DFT results

bare GaSb(110), reaction P (adatom) + Sb (top layer) → P (top layer) + Sb (adatom) (an adatom's exchange into the top layer), cell cross-section 1.58 nm² parallel to the surface by r²SCAN+rVV10 => net Bader charge of the reacting P atom at the saddle point -0.85 e, net Bader charge of the reacting Sb atom at the saddle point 0.03 e